First-principles data

hydroxylated (0001) surface of wurtzite ZnO with 5.6 bridging OH groups per nm², surface Zn atom (bonded to 4 O; 1.3 Å below the adsorbate-free surface's top heavy atom; one of 2 alike) beside intact adsorbed N2H4, adsorbate coverage of 0.92 per nm² | r2SCAN ΔSCF on r2SCAN+rVV10 geometries (remark: the slab has an unscreened polarization field; the slab's own field lowers the top's lines by roughly 0.2 eV against the substrate's; a bond of the surface opens) | Zn 2p3/2 CLS relative to the substrate component 0.53 eV | initial-state contribution to the substrate-referenced zinc 2p3/2 binding-energy shift 0.27 eV